Calculated properties

compound & symmetry & system & functional & result \\
\hline
Sr$_{2}$Ca$_{2}$Sb$_{2}$S & I4/mmm & - & HSE06 & wavenumber of the lowest-lying optical phonon at the Brillouin zone centre (negative if imaginary) 47.17 cm^-1 \\
ZrIrGa$_{5}$ & P4/mmm & - & HSE06 & wavenumber of the lowest-lying optical phonon at the Brillouin zone centre (negative if imaginary) 89.32 cm^-1 \\
CsNO2 & Imm2 & - & PBEsol & wavenumber of the lowest-lying optical phonon at the Brillouin zone centre (negative if imaginary) 45.99 cm^-1; orientationally averaged electronic relative permittivity ε$_{r}$,∞ 2.171; mean long-wavelength refractive index 1.473 \\
YRhAgZn & F$\bar{4}$3m & - & HSE06 & wavenumber of the lowest-lying optical phonon at the Brillouin zone centre (negative if imaginary) 77.17 cm^-1 \\
Heusler YAu$_{2}$In & Fm$\bar{3}$m & - & HISS & wavenumber of the lowest-lying optical phonon at the Brillouin zone centre (negative if imaginary) 66.26 cm^-1 \\
Cd$_{4}$Zn$_{3}$S$_{6}$Se & R3m & at 2 GPa & HSE06 & wavenumber of the lowest-lying optical phonon at the Brillouin zone centre (negative if imaginary) 24.55 cm^-1 \\
Zn$_{3}$Pb$_{3}$Se$_{5}$Te & P3m1 & - & PET-OMAD-S (machine-learned potential) & wavenumber of the lowest-lying optical phonon at the Brillouin zone centre (negative if imaginary) -38.70 cm^-1 \\
CsCl-type PdAl & - & +2.4% biaxial strain in the (001) plane, other dimensions held & SG4 & wavenumber of the lowest-lying optical phonon at the Brillouin zone centre (negative if imaginary) 212.1 cm^-1 \\
ilmenite-type magnesium metagermanate & R$\bar{3}$ & +1.5% biaxial strain in the (10-10) plane & PBEsol & wavenumber of the lowest-lying optical phonon at the Brillouin zone centre (negative if imaginary) 190.5 cm^-1 \\
Ga$_{2}$AlB$_{2}$P$_{5}$ & Cm & - & r²SCAN & wavenumber of the lowest-lying optical phonon at the Brillouin zone centre (negative if imaginary) 97.47 cm^-1 \\
Ga$_{3}$AlBP$_{5}$ & R3m & - & HSE06 & wavenumber of the lowest-lying optical phonon at the Brillouin zone centre (negative if imaginary) 65.07 cm^-1 \\
Rh$_{2}$CdPb$_{3}$ & Fmmm & - & PET-MAD-S 1.6 (machine-learned potential) & wavenumber of the lowest-lying optical phonon at the Brillouin zone centre (negative if imaginary) -41.37 cm^-1 \\